Mn2AlSi in P4/mmm, No. 123 by r2SCAN => density of states within about 0.4 eV of the Fermi level 0.720 states/eV per atom, spin polarisation near the Fermi level -78.23 %, largest spin moment on one atom 1.441 μB
Fe7Pt6 in R-3m, No. 166 by MEAM (force field) => bulk modulus 226 GPa
Sr3Ca5 in R-3m, (11-20) surface, 8.0 Å film by r2SCAN (remark: doubtful) => density of states within about 0.2 eV of the Fermi level 1.232 states/eV per atom
Fe3Ni in Fm-3m, No. 225 by LDA => theoretical band gap 0.00 eV